Calculated properties

At the r²SCAN level, CoPtSi4 in P4/mmm, No. 123 (under 6 GPa) shows a ρλ along the c-axis of 17.57 10⁻¹⁶ Ω m². According to r²SCAN, SrLaGa4 in I-4m2 (on the lattice of SrLaSi4) has a ρλ along the c-axis of 11.54 10⁻¹⁶ Ω m². At the GGA-PBEsol level, Ru2Ag in R32 shows a ρλ along the c-axis of 13.40 10⁻¹⁶ Ω m². According to r²SCAN, SrRuSn3 in I4mm, No. 107 has a ρλ along the c-axis of 16.63 10⁻¹⁶ Ω m². At the r²SCAN level, CaAgYZn in P4mm, No. 99 shows a ρλ along the c-axis of 20.85 10⁻¹⁶ Ω m². At the GGA-PBEsol level, Sc2Cu3Zn in P-3m1, No. 164 (lattice parameters set to Sc2Ir3Zn values) shows a ρλ along the c-axis of 9.153 10⁻¹⁶ Ω m². At the GGA-PBEsol level, Au5Cu in P-62m, No. 189 (lattice parameters set to Au5Ag values) shows a ρλ along the c-axis of 9.342 10⁻¹⁶ Ω m². According to r²SCAN, LuCuGe in P6_3mc, No. 186 has a ρλ along the c-axis of 110.0 10⁻¹⁶ Ω m².